DFT results

When a Si atom (bonded to 4 Cl, and to 2 O of the surface) of intact adsorbed SiCl4 on bare monoclinic HfO2(001) (coverage 0.95 per nm²) is calculated with PBEsol ΔSCF on r2SCAN+rVV10 geometries (remark: not checked against measurements; the surface is metastable, as it has a lower form; at best metastable, as a reacted form is lower), the Si 2p3/2 CLS relative to Si coordinated to 4 Cl in an isolated SiCl₄ molecule is -2.19 eV.
We ran HSE06 ΔSCF on r2SCAN+rVV10 geometries on a Si atom (in C4H13N2Si; bonded to H and 2 N, and to O of the surface) of the adsorbed product of the step O-H* + SiH(NMe2)3 → O-SiH(NMe2)2* + HNMe2 on hydroxylated wurtzite ZnO(101̄0) slab with surface densities of 3.0 terminal OH, 3.0 bridging OH and 3.0 H₂O per nm² (areal coverage of 0.75 per square nanometer) (remark: not checked against measurements; the product may have lower forms) and found that its Si 2p3/2 core-level shift relative to Si bonded to H and 3 N in gas-phase SiH(NMe2)3 is -0.39 eV.
We ran PBEsol ΔSCF on r2SCAN+rVV10 geometries on a Si atom (bonded to C and 2 Cl, and to 2 O of the surface) of intact adsorbed Si(nPr)Cl3 on monoclinic ZrO₂(1̄11) hydroxylated to 4.5 bridged OH groups/nm² (areal coverage of 0.75 per square nanometer) (remark: not checked against measurements; partly dissociated, with a bond stretched by over 18%; at best metastable, as a reacted form is lower; a bond of the surface opens) and found that its core-level Si 2p3/2 binding-energy shift (relative to Si bonded to C and 3 Cl in gaseous Si(nPr)Cl3) is -1.89 eV.
When a Si atom (in Cl2HSi; bonded to H and 2 Cl, and to N of the surface) of reacted SiHCl3 (split into Cl2HSi (on Al and N) and Cl (on Al)) on pristine AlN(101̄0) (areal coverage of 1.08 per square nanometer) is calculated with HSE06 ΔSCF on r2SCAN+rVV10 geometries (remark: not checked against measurements; other products may be lower), the Si 2p3/2 BE relative to that of Si coordinated to H and 3 Cl in SiHCl₃ vapor is -1.98 eV.
We ran PBEsol ΔSCF on r2SCAN+rVV10 geometries on a Si atom (in SiH2; bonded to 2 H, and to N of the surface) of the adsorbed product of the step SiH3* → SiH2* + H* (earlier: SiH3(NiPr2) dissociates at its bond to NiPr2) on bare TiN(100) (coverage 0.86 per nm²) (remark: not checked against measurements; the product may have lower forms) and found that its ΔBE(Si 2p3/2) vs. Si bonded to 3 H and N in SiH₃(NiPr₂)(g) (adsorbate-free surface work function added) is -2.95 eV.
We ran RPBE ΔSCF on r2SCAN+rVV10 geometries on a Si atom (bonded to 4 O) of intact adsorbed Si(OEt)4 on bare Cu(111) slab (areal coverage of 0.67 per square nanometer) (remark: not checked against measurements) and found that its core-level Si 2p3/2 binding-energy shift (relative to Si bonded to 4 O in gaseous Si(OEt)4, after adding the adsorbate-free surface's work function) is 0.21 eV.
We ran HSE06 ΔSCF on r2SCAN+rVV10 geometries on a Si atom (in Cl3Si; bonded to 3 Cl, and to Ge of the surface) of the adsorbed product of the step SiCl3* → SiCl2* + Cl* (earlier: Si2Cl6 dissociates at its bond to SiCl3; SiCl3 = trichlorosilyl) on bare Ge(100), with buckled dimers (p(2×2)) (coverage 0.78 per nm²) (remark: not checked against measurements; the product may have lower forms) and found that its Si 2p3/2 core-level shift with respect to Si bound to 3 Cl and another Si in gaseous Si₂Cl₆ is -2.20 eV.